Simulation summary

At the r2SCAN level, the 12 In atoms in a-InGaO (In:Ga = 1:5) (melt-quench model no. 4, without defects) (remark: not checked against measurements; a learned potential made the glass) shows an initial-state σ(ΔEB) of In 1s across atoms of 0.37 eV, an initial-state min(EB) − ⟨EB⟩ for In 1s of -0.66 eV and a largest positive deviation of the initial-state In 1s core-electron binding energy (CEBE) from its mean over the atoms of 0.67 eV. At the r2SCAN level, the 48 In atoms in a-InGaO (In:Ga = 2:1) (melt-quench model no. 6, without defects) (remark: not checked against measurements; a learned potential made the glass) shows an initial-state σ(ΔEB) of In 1s across atoms of 0.21 eV, an initial-state min(EB) − ⟨EB⟩ for In 1s of -0.54 eV and a largest positive deviation of the initial-state In 1s core-electron binding energy (CEBE) from its mean over the atoms of 0.51 eV.